{"formula": "F7 In1 Th1", "sg": "Pmmm", "xc": "HSE06", "V/N [Å³ per atom]": 17.2}